First-principles data

1T-HfSe2 [P-3m1, No. 164] (-0.8% axial strain in the [11-20] direction) was studied in HSE06+D3(BJ), where its V/N equals 23.3 A^3/atom.